[r²SCAN] Cu5Si [P-62m], (10-10) surface, ending in half a plane of CuSi over 2 Cu: tensile surface stress averaged over directions = 1.7 N/m
[r²SCAN] HoRh [Pm-3m], (111) surface, ending in half a plane of Rh over Ho: tensile surface stress averaged over directions = 2.2 N/m
[r²SCAN] Ge1 Pt3(11-1) [C2/m], terminated by Pt over PtGe: tensile surface stress averaged over directions = 4.6 N/m
[r²SCAN] iridium(III) sulfide(001) [Pbcn], terminated by a half layer of S over S and Ir: tensile surface stress averaged over directions = 2.4 N/m
[r²SCAN] MoSi2-type Au2Al [I4/mmm], (101) surface, ending in half a plane of Al over Au: tensile surface stress averaged over directions = 0.5 N/m
[r²SCAN] SrAu2InAl [P4/nmm], (112) surface, ending in Al over Au: tensile surface stress averaged over directions = 0.9 N/m
[r²SCAN] Al1 O5 Ti2(001) [Cmcm], terminated by a half layer of AlO over O: tensile surface stress averaged over directions = 1.1 N/m
[r²SCAN] Cu1 Er1 Sn1(21-30) [P6_3/mmc], terminated by a half layer of Er over CuSn: tensile surface stress averaged over directions = 0.8 N/m
[r²SCAN] Ba2 O3 Pd1(101) [Immm], terminated by Ba over O: tensile surface stress averaged over directions = 1.1 N/m
[r²SCAN] Au1 Sn1(100) [Pnma], terminated by Au over Sn: tensile surface stress averaged over directions = 0.7 N/m
[r²SCAN] A15 Zr3Au(100), terminated by a half layer of Zr over Zr2Au: tensile surface stress averaged over directions = 1.8 N/m
[r²SCAN] Mg5 Y6 Zn1(010) [Cmmm], terminated by 2 Mg over 2 Y: tensile surface stress averaged over directions = 0.2 N/m
[r²SCAN] Ag1 Mg2 Sc2(001) [I4/mmm], terminated by Mg over Sc: tensile surface stress averaged over directions = 1.2 N/m
[r2SCAN+rVV10] Ag2 In1 S4 Sn1(110) [Pmn2_1], terminated by Sn over S: tensile surface stress averaged over directions = 0.8 N/m
[r2SCAN+rVV10] GaGeSb [P-3m1], (01-11) surface, ending in GaGeSb over GaGeSb: tensile surface stress averaged over directions = 0.7 N/m
[r2SCAN+rVV10] Al2 As4 Sr3(110) [C2/c], terminated by Sr over As: tensile surface stress averaged over directions = 0.4 N/m
[r²SCAN] Ru1 Sb2 U1(001) [P4/nmm], terminated by a half layer of Sb over U: tensile surface stress averaged over directions = 0.7 N/m
[r2SCAN+rVV10] Pu1 Sb1 Te1(100) [P4/nmm], terminated by Pu1 Sb1 Te1 over Pu1 Sb1 Te1: tensile surface stress averaged over directions = 0.4 N/m
[r²SCAN] Mn3 S8 Ta2(010) [Pbam], terminated by S over Mn and S: tensile surface stress averaged over directions = 0.2 N/m
[r²SCAN] Cu1 In1 Ti1(010) [Cmcm], terminated by TiIn over Cu: tensile surface stress averaged over directions = 2.6 N/m
[r²SCAN] Ba3 Ir1 O5(011) [Immm], terminated by a half layer of Ba over O, Ba and O: tensile surface stress averaged over directions = -0.1 N/m
[r²SCAN] Ir1 O5 V1(001) [C2/c], terminated by a half layer of Ir over O: tensile surface stress averaged over directions = -0.8 N/m
[r²SCAN] C1 Hf3 N2(010) [Immm], terminated by C1 Hf3 N2 over C1 Hf3 N2: tensile surface stress averaged over directions = 3.8 N/m
[r²SCAN] Al1 Sc2(0001) [P6_3/mmc], terminated by a half layer of Sc over ScAl: tensile surface stress averaged over directions = 0.6 N/m
[r²SCAN] Pt1 Si3 Y2(20-21) [P6/mmm], terminated by PtSi3 over 4 Y: tensile surface stress averaged over directions = 1.1 N/m
[r²SCAN] FeSi-type PdAl(110), terminated by Pd over PdAl: tensile surface stress averaged over directions = 1.5 N/m
[r²SCAN] Ca1 Cu1 Ge1 Si2 Sr1(010) [Fmmm], terminated by a half layer of SrCa over CuGeSi2: tensile surface stress averaged over directions = -0.3 N/m
[r²SCAN] Ce1 Pd1 Sb2(101) [P4/nmm], terminated by Sb over PdSb: tensile surface stress averaged over directions = 0.6 N/m
[r²SCAN] Ag4 Pr3 Sn4(011) [Immm], terminated by PrAg over Sn: tensile surface stress averaged over directions = 0.4 N/m
[r²SCAN] Al4 La2 O9(010) [Pbam], terminated by La over 2 O and Al: tensile surface stress averaged over directions = 0.9 N/m
[r²SCAN] In1 Pd2 Ti1(111) [Fm-3m], terminated by a half layer of In over Pd: tensile surface stress averaged over directions = 2.4 N/m
[r²SCAN] Pd1 Si1 Zr1(001) [Pnma], terminated by Pd over Si: tensile surface stress averaged over directions = 1.4 N/m